Formula; Symmetry; Case; Theory; Remark; Result
Ba2SrWO6; C2/m; -; r²SCAN; -; volume 16 Å^3/atom
ScInS2; R3m; -; MACE-MPA-0 (machine-learned potential); -; K_0 38 GPa
CsK2Tl2H5; C2/m; -; rev-vdW-DF2; doubtful: it includes the strain energy of another functional's geometry; E_form 0.0 eV/atom
CaN2Cl2; C2/m; +2.4% biaxial strain in the (001) plane, other dimensions held; rVV10; -; calculated band gap 5.3 eV